DFT results

When Rh2ScYbTe2 (P-4m2) (-0.5% biaxial strain in the (001) plane) is calculated with r2SCAN-L, the volume is 21.7 Å³ per atom.

We ran DFT (PBEsol) on Hf5Si (Cmmm) (at 5 GPa) (remark: doubtful: it relaxed to a cell whose proportions differ from the given one's by over 8%) and found that its volume is 18.9 Å³ per atom.